First-principles data

[hybrid DFT (HSE06)] 4H-SiC, defect pair of a Si vacancy defect and substitutional O on the C site (remark: shallow levels aren't counted): highest stable charge = 1 e, lowest stable charge = -2 e
[hybrid DFT (HSE06)] HfO2 (space group Pca21), substitutional Mg on the Hf site (remark: the host may rearrange around Mg_Hf(+1); shallow levels aren't counted): highest stable charge = 1 e
[hybrid DFT (HSE06)] cubic Y2O3 (space group Ia-3), defect pair of substitutional Zr on the Y site and substitutional Ge on the Y site (remark: shallow levels aren't counted): highest stable charge = 2 e, lowest stable charge = -2 e
[hybrid DFT (HSE06)] ZnGaInO4 (space group P2/m), defect pair of an O vacancy defect and substitutional Li on the Zn site, an ordered alloy (remark: shallow levels aren't counted): highest stable charge = 1 e, lowest stable charge = -1 e
[hybrid DFT (HSE06)] alpha-quartz SiO2, defect pair of substitutional N on the O site and substitutional Hf on the Si site (remark: the host may rearrange around Hf_Si–N_O(+4); Hf_Si–N_O(+4) may not be converged; shallow levels aren't counted): highest stable charge = 4 e
[hybrid DFT (HSE06)] BN (space group F-43m), Si on B's site next to Si on B's site (remark: shallow levels aren't counted): highest stable charge = 2 e, lowest stable charge = 0 e
[hybrid DFT (HSE06)] Si2N2O (space group Cmc21), defect pair of substitutional F on the O site and substitutional Al on the Si site (remark: shallow levels aren't counted): highest stable charge = 0 e, lowest stable charge = -2 e
[hybrid DFT (HSE06)] diamond cubic Si (space group Fd-3m), Au on Si's site next to Bi on Si's site (remark: shallow levels aren't counted): highest stable charge = 1 e, lowest stable charge = -1 e
[hybrid DFT (HSE06)] Cu2O (space group Pn-3m), N on O's site next to a vacancy of Cu (remark: shallow levels aren't counted): highest stable charge = 0 e, lowest stable charge = -1 e
[hybrid DFT (HSE06)] AlN, defect pair of substitutional Si on the Al site and substitutional Ge on the Al site (remark: shallow levels aren't counted): highest stable charge = 2 e, lowest stable charge = -2 e
[hybrid DFT (HSE06)] α-Al2O3, defect pair of substitutional Y on the Al site and substitutional Y on the Al site (remark: shallow levels aren't counted): highest stable charge = 2 e, lowest stable charge = -1 e
[hybrid DFT (HSE06)] c-In2O3, defect pair of substitutional Mg on the In site and substitutional F on the O site (remark: shallow levels aren't counted): highest stable charge = 1 e, lowest stable charge = 0 e
[hybrid DFT (HSE06)] ZrHfO4 (space group Pc), defect pair of substitutional W on the Hf site and substitutional Ga on the Hf site, an ordered alloy (remark: a level of Ga_Hf–W_Hf may be missing; shallow levels aren't counted): highest stable charge = 2 e
[hybrid DFT (HSE06)] beta-Si3N4 (space group P63/m), defect pair of a Si-on-N antisite defect and substitutional Al on the Si site (remark: Al_Si–Si_N(+4) may not be converged; shallow levels aren't counted): highest stable charge = 4 e
[hybrid DFT (HSE06)] zinc-blende SiGe (space group F-43m), defect pair of a Ge vacancy defect and substitutional B on the Si site, an ordered alloy (remark: B_Si–v_Ge(0) can rearrange into a lower defect; shallow levels aren't counted): highest stable charge = 0 e
[hybrid DFT (HSE06)] wurtzite GaN (space group P63mc), C on N's site next to interstitial Li (remark: shallow levels aren't counted): highest stable charge = 1 e, lowest stable charge = 0 e